First-principles data

DFT (r2SCAN) gives F on O's site next to Si on La's site in hexagonal La2O3 (space group P-3m1) (charge 0, at a 4-fold site of O, C1 but nearly Cs symmetry, local vibrational mode: the 2nd highest of 2) (remark: its lab check passed, but had no case like this) a Δω_harm (²⁸Si→³⁰Si at defect Si) of -8.8 cm-1.

hybrid DFT (HSE06) predicts that a vacant Ga site neighboring O incorporated on the N sublattice in hexagonal gallium nitride (total magnetic moment 1 μB for q = +1 and 2 μB for q = 0) (remark: the spin is unsure; may be a broken-symmetry spin state; the carrier's state changes on the way, so the curve is extrapolated; the carrier changes its orbital on the way; such barriers missed their lab check, and real ones can be far lower) has a non-radiative electron-capture barrier by Marcus theory, starting from charge state +1 of 1.54 eV.

ωB97M-V/SMD//B3LYP-D4 gives the transition state for hydrolysis of the W-O bond of the WO2(OH)-OWO2OH cluster model of WO3 in water (no further explicit waters, etchant at 1 mol/L, hydrolysis; at this point: W-O breaks) a WBI of the W–O bond to the leaving group of 0.08, an IAO charge on the central W atom of 2.13 e and an IAO charge q(O) of the leaving atom of -0.74 e.

B3LYP-D4/C-PCM predicts that the aqueous cleavage of the Si-O bond of Si(CH3)(OH)2-OSiH3 (a cluster model of a low-k organosilicate) by H2O2 (keeping its O-O bond) (3 further explicit waters, etchant at 1 mol/L, associative path) (remark: this method missed its lab check) has a Gibbs energy change at 25 °C on going from the structure at the foot of the ωB97M-V barrier to the one at its top of 103.5 kJ mol⁻¹.

HISS predicts that Ni incorporated on the Y sublattice in cubic yttrium oxide (6-fold O-coordinated Y site, mean distance 2.28 Å, total magnetic moment 0 μB for q = +1 and 1 μB for q = 0) (remark: a lower electronic state was found; the host also self-traps holes; such barriers missed their lab check, and real ones can be far lower) has a classical hole-capture energy barrier from the crossing of the configuration-coordinate curves, initial charge 0 of 0.02 eV and an activation barrier for capture of a hole at charge 0, Marcus model of 0.02 eV.

ωB97M-V/SMD//B3LYP-D4 with no outer waters predicts that the water-solvated [RuO3(C2H5NO2)(H2O)] complex (trigonal bipyramidal, triplet, ligand bound by 1 amine N, protonated at carboxyl O; ligand, in any protonation state: glycinate) has a q_IAO(Ru) of 1.73 e, a glycinate ligand IAO charge of 0.36 e, a mean IAO partial charge per oxo oxygen of -0.75 e, an IAO fragment charge of coordinated H2O of 0.17 e, an IAO charge on the most positive H of 0.440 e and a Ru spin population of 0.96.

detailed balance with unit sticking on optB88-vdW//rev-vdW-DF2 predicts that CH3CHCH2/NiAl(100) (Al-terminated) (remark: the same calculation in rev-vdW-DF2 missed its lab check on binding energies) has a log10 of the desorption rate constant in s⁻¹ at 200 °C of -1.0, a log10 of the desorption rate constant in s⁻¹ at 300 °C of 2.2 and a log10 of the desorption rate constant in s⁻¹ at 400 °C of 4.4.

rev-vdW-DF2 predicts that SiH3N(CH3)2 adsorbed on the Si-terminated Mo3Si(110) surface pre-covered by 8.9 Cl nm⁻² (1.35 nm² surface supercell) has a r(C–N) within the adsorbate of 1.45 angstrom, a r(N–Si) within the adsorbate of 1.74 angstrom and a maximum Si-H bond length within the adsorbate of 1.50 angstrom.

r2SCAN+rVV10//rev-vdW-DF2 gives the reaction SiF2I2* → SiF2I* + I* on Si/Ti-terminated C54-TiSi2(131) (axes a < b < c) (remark: the same calculation in rev-vdW-DF2 missed its lab check; it probably has a faster way to split; no saddle, as the path falls straight to the products; a reactant or product has no intact minimum) an E_max(proposed path) − E(gas-phase reactant) of -2.15 eV.

DFT (r2SCAN) predicts that PtAl2 (platinum dialuminide) (space group Fm-3m) (C1 (fluorite) structure, hydrostatic pressure held at 8 GPa, pulled along [100] with the remaining stresses relaxed to that hydrostatic state, stress and strain zeroed after pressurization) (remark: past the first instability in r2SCAN) has a ΔH at tensile strain ε = 40% of 626.5 meV per atom, a ΔH at tensile strain ε = 42.5% of 706.2 meV per atom, a ΔH at tensile strain ε = 45% of 788.7 meV per atom, a ΔH at tensile strain ε = 47.5% of 873.4 meV per atom, a ΔH at tensile strain ε = 50% of 959.7 meV per atom and a ΔH at tensile strain ε = 52.5% of 1047.3 meV per atom.

r2SCAN molecular dynamics gives the recoil ejection of WH from the surface of surface obtained by adding 21.2 H atoms per nm² to bare W(110) (WH with its shared ligands kicked outward normal to the surface, its W bonded to 10 surface W and 3 surface H atoms, its H atoms making 1 bonds to surface W, W 1.21 Å under the uppermost atom, 0.85 nm², 0 K, one run at 10.95 eV recoil) a ΔE_pot at 16.19 fs of 1.32 eV, a ΔE_pot at 33.79 fs of 3.09 eV, a ΔE_pot at 51.39 fs of 4.50 eV, a ΔE_pot at 73.39 fs of 6.10 eV, a ΔE_pot at 97.59 fs of 7.76 eV and a ΔE_pot at 134.99 fs of 9.55 eV.

hybrid DFT (HSE06) gives vanadium (V, which isn't a vacancy) on Si's site in 3C-SiC (space group F-43m) (in its lowest form at each charge) (remark: not checked against measurements) a relaxation volume in charge state 0 of 3.7 Å³, a biaxial strain coefficient of the defect formation energy ((001) plane, tensile positive), lowest value over all orientations, charge state 0 of -86 meV/%, a maximum dE_f/dε over defect orientations for biaxial tensile strain in the (001) plane, charge state 0 of -44 meV/%, a rate of change of the formation energy with uniaxial-stress tensile strain along [110], q = 0, lowest value over orientations of -45 meV/% and a dE_f/dε for uniaxial stress ∥ [110] (ε > 0 in tension, q = 0, max. over orientations) of -23 meV/%.

rev-vdW-DF2 on r2SCAN+rVV10 geometries predicts that one He atom in borosilicate glass with four B to 15 Si (modelled as Si30B8O72) (at one cell's bottleneck, in a ring of 8 Si, 2 B and 10 O atoms, centred 1.99 Å from the nearest atom of the undisturbed glass, closest contact He to O 2.23 Å) (remark: not checked against measurements; the glass is a bond-switching model) has a gas permeation barrier, taken as the maximum insertion energy along the easiest path through the glass with respect to the free gas of 0.45 eV and an E_a for diffusion (highest transition state on the easiest route through the glass vs. the most stable site) of 0.52 eV.

PBEsol on HSE06 geometries predicts that Si on Al's site next to interstitial N in wurtzite AlN (space group P63mc) (charge +1, spin 1/2, about Cs symmetry) has a combined contribution of all aluminum atoms to the net spin magnetisation of 0.07 electrons, a combined contribution of all nitrogen atoms to the net spin magnetisation of 0.91 electrons and a combined contribution of all silicon atoms to the net spin magnetisation of 0.02 electrons.

DFT (PBEsol) predicts that molybdenum substituted for silicon at the (114)[1-10] symmetrical tilt grain boundary in C11b-structured WSi2 (area per solute atom of 0.82 nm²) (remark: not checked against measurements; the fracture surfaces are metastable) has a Δ(2γ_int) per solute atom in the Rice-Wang model, solute in the as-cleaved position (negative = embrittling) of 0.60 eV.

r2SCAN+rVV10 predicts that the ligand transfer F* + AlCl(CH3)2 → CH3* + AlFCl(CH3), which hands CH3 to a top In atom (originally bonded to 6 F; already with 2 CH3 in place of as many F) on InF3(01-12) (surface unit cell of 1.17 nm²) (remark: this method missed its lab check on barriers; a higher saddle may lie on the way; a lower path may exist; other bonds change too; the barrier may be largely the molecule's release from another site) has an activation barrier relative to the adsorbed state of 2.14 eV, a transition state energy with respect to the separated reactants of -0.50 eV, a reverse barrier height referenced to the adsorbed products of 2.30 eV and an effective barrier including desorption, defined as the largest rise from any state to a later state of 3.06 eV.

DFT (r2SCAN) predicts that Zn diffusing by the vacancy mechanism in ZrC (zirconium carbide) (space group Fm-3m) (on the C sublattice, in a pair with one C vacancy) has a local magnetic moment on Zn in the most stable configuration of 0 Bohr magnetons, a defect-induced volume change upon relaxation, lowest-energy state of 12.7 Å³ and a d_min(Zn-Zr) in the lowest-energy configuration of 2.56 angstrom.

RPBE on r2SCAN geometries gives the recoil ejection of MoN from the surface of surface obtained by adding 1.2 N atoms per nm² to bare Mo(110) (kick along the outward normal to the group MoN as a whole with ligands that it shared with its neighbours, which has 10 Mo-Mo and 3 N-Mo bonds to the surface and whose Mo lies 1.10 Å below the highest atom, 0.84 nm² cell at 0 K) (remark: the same calculation in r2SCAN missed its lab check on differences between elements' cohesive energies) a ΔE for removal of neutral MoN to infinity (all atoms frozen) of 11.62 eV.

r2SCAN on PBEsol geometries predicts that random substitution of silicon by lutetium in LuSi (lutetium monosilicide) (space group Cmcm) (c = 6.2/100 per lattice site, or 12% relative to Si sites only) (remark: many defects may have changed form on relaxing; a cell changed shape, which a film might not allow) has a density of states at the Fermi level of 0.53 states/(eV atom).

rev-vdW-DF2 predicts that Al/Cu-terminated η2-CuAl(001) (axes b < c < a) with adsorbed cyclo[CH2CH2CH2CH2CH2CH2CH2CH2] has a max. C-C bond length (adsorbate) of 1.54 angstrom.

PBE0-D3(BJ)//ωB97X-D3(BJ) gives the gas-phase dissociative electron attachment e⁻ + GaCl2(iPr-amd) → GaCl2 + iPr-amd⁻ (iPr-amd: N,N'-diisopropylacetamidinato) (remark: not checked against measurements) a thermochemical threshold E_th(0 K) of 2.38 eV.

HSE06 on r2SCAN geometries predicts that an O atom (bonded to 3 Ga; 3.45 Å from the defect) at interstitial H (charge +1; as a hydroxyl; nearest metals Ga at 2.5 Å, In at 2.7 Å, In at 3.0 Å, Zn at 3.0 Å and Ga at 3.1 Å) in amorphous In-Ga-Zn oxide (In:Ga:Zn = 1:2:1) (remark: such values missed their lab check; a learned potential made the glass) has an oxygen-17 quadrupolar coupling C_Q of 4.99 MHz.

hybrid DFT (HSE06) predicts that Mo at an interstitial site in ordered Mg0.5Zn0.5O (space group Pmc2_1) (ordered phase of the alloy) (remark: a lower state may be missing; less sure for a partly filled d or f shell; a charge may not be stable; the host's gap may be too narrow; this method missed its lab check) has an ε(2+/3+) − E_v of 2.04 eV and an E_c − ε(2+/3+) of 1.82 eV.

RPBE gives Ti2AlC (space group P6_3/mmc) (MAX phase, uniaxial tension along [0001], all other stress components relaxed) (remark: the same calculation in r2SCAN missed its lab check) an ideal tensile strength σ_ideal at the first Cauchy stress maximum of 23.9 GPa.